[transition-state theory with Eckart tunneling on r2SCAN-D4//ωB97X-D3(BJ)] gas-phase abstraction Ru(acac)2(CO)2 + H → Ru(CH3C(O)CHC(CH2)O)(acac)(CO)2 + H2, acac: acetylacetonate (remark: not checked against measurements): log10 of the rate constant in cm³ molecule⁻¹ s⁻¹ (100 °C, high-pressure limit) = -11.0, log10 of the rate constant in cm³ molecule⁻¹ s⁻¹ (200 °C, high-pressure limit) = -10.9, log10 of the rate constant in cm³ molecule⁻¹ s⁻¹ (300 °C, high-pressure limit) = -10.8, log10 of the rate constant in cm³ molecule⁻¹ s⁻¹ (400 °C, high-pressure limit) = -10.7
[transition-state theory with Eckart tunneling on r2SCAN-D4//ωB97X-D3(BJ)] abstraction MoOCl4(g) + CH3(g) → MoOCl3(g) + CH3Cl(g) (remark: not checked against measurements; overstated, as the saddle lies below the reactants): log10 of the rate constant in cm³ molecule⁻¹ s⁻¹ (100 °C, high-pressure limit) = -9.7, log10 of the rate constant in cm³ molecule⁻¹ s⁻¹ (200 °C, high-pressure limit) = -10.0, log10 of the rate constant in cm³ molecule⁻¹ s⁻¹ (300 °C, high-pressure limit) = -10.2, log10 of the rate constant in cm³ molecule⁻¹ s⁻¹ (400 °C, high-pressure limit) = -10.4